At the RPBE//rev-vdW-DF2 level, the reaction Pt(acac)2(g) + SiH3N(CH3)2(g) → PtSi(s) + 2 CH3C(O)CHCCH2(g) + CH3NCH2(g) + H2(g) + 2 H2O(g) (acac: acetylacetonate) (remark: this method missed its lab check, putting depositions too far uphill) shows a ΔE$_{el}$ for the reaction of 1.65 eV, a ΔG at 200 °C with each gas at 1 bar of -1.82 eV, a ΔG at 300 °C with each gas at 1 bar of -2.48 eV and a ΔG at 400 °C with each gas at 1 bar of -3.13 eV. According to RPBE//rev-vdW-DF2, the reaction Co(EtCp)2(g) + Al(C2H5)3(g) → CoAl(s) + 2 cyclo[C(CHCH3)CHCHCHCH](g) + 2 C2H4(g) + C2H6(g) + 3/2 H2(g) (remark: this method missed its lab check, putting depositions too far uphill) has a ΔE$_{el}$ for the reaction of 1.10 eV, a ΔG at 200 °C with each gas at 1 bar of -2.27 eV, a ΔG at 300 °C with each gas at 1 bar of -2.87 eV and a ΔG at 400 °C with each gas at 1 bar of -3.47 eV. At the r2SCAN+rVV10//rev-vdW-DF2 level, the reaction Ni(CH2CHCH2)2(g) + 2 SiH3N(CH3)2(g) → NiSi2(s) + 2 CH3NCH2(g) + 3 C2H2(g) + 6 H2(g) (remark: this method missed its lab check, putting depositions too far uphill) shows a ΔE$_{el}$ for the reaction of 8.50 eV, a ΔG at 200 °C with each gas at 1 bar of 2.42 eV, a ΔG at 300 °C with each gas at 1 bar of 1.38 eV and a ΔG at 400 °C with each gas at 1 bar of 0.32 eV. According to optB88-vdW//rev-vdW-DF2, the reaction 31 NiCp2(g) + 12 SiHCl3(g) + 167 H2(g) → Ni31Si12(s) + 155 C2H4(g) + 36 HCl(g) (remark: this method missed its lab check, putting depositions too far uphill) has a ΔE$_{el}$ for the reaction of -30.40 eV, a ΔG at 200 °C with each gas at 1 bar of -19.81 eV, a ΔG at 300 °C with each gas at 1 bar of -22.13 eV and a ΔG at 400 °C with each gas at 1 bar of -23.81 eV. According to RPBE//rev-vdW-DF2, the reaction 1/2 [Al(N(CH3)2)3]2(g) + RhCp(CO)2(g) → RhAl(s) + CpH(g) + 3 CH3NCH2(g) + 2 CO(g) + H2(g) (remark: this method missed its lab check, putting depositions too far uphill) has a ΔE$_{el}$ for the reaction of 3.15 eV, a ΔG at 200 °C with each gas at 1 bar of -1.48 eV, a ΔG at 300 °C with each gas at 1 bar of -2.31 eV and a ΔG at 400 °C with each gas at 1 bar of -3.15 eV. At the r2SCAN+rVV10//rev-vdW-DF2 level, the reaction WOF4(g) + 5 SiH4(g) → WSi2(s) + 2 SiF2(g) + SiO(g) + 10 H2(g) (remark: this method missed its lab check, putting depositions too far uphill) shows a ΔE$_{el}$ for the reaction of 0.77 eV, a ΔG at 200 °C with each gas at 1 bar of -3.60 eV, a ΔG at 300 °C with each gas at 1 bar of -4.42 eV and a ΔG at 400 °C with each gas at 1 bar of -5.27 eV. According to optB88-vdW//rev-vdW-DF2, the reaction 5/2 [Al(N(CH3)2)3]2(g) + TaBr5(g) → Ta(s) + 5 Al(N(CH3)2)2Br(g) + 5 CH3NCH2(g) + 5/2 H2(g) (remark: this method missed its lab check, putting depositions too far uphill) has a ΔE$_{el}$ for the reaction of 10.85 eV, a ΔG at 200 °C with each gas at 1 bar of 2.37 eV, a ΔG at 300 °C with each gas at 1 bar of 0.82 eV and a ΔG at 400 °C with each gas at 1 bar of -0.73 eV. At the RPBE//rev-vdW-DF2 level, the reaction NiCp(NO)(g) + 3 H2(g) → Ni(s) + CpH(g) + NH3(g) + H2O(g) (remark: this method missed its lab check, putting depositions too far uphill) shows a ΔE$_{el}$ for the reaction of -3.10 eV, a ΔG at 200 °C with each gas at 1 bar of -2.21 eV, a ΔG at 300 °C with each gas at 1 bar of -2.14 eV and a ΔG at 400 °C with each gas at 1 bar of -2.05 eV.